First-principles data

CaZnSi (P-6m2), (10-11) surface by r2SCAN → surface energy per unit area 1.02 J m⁻²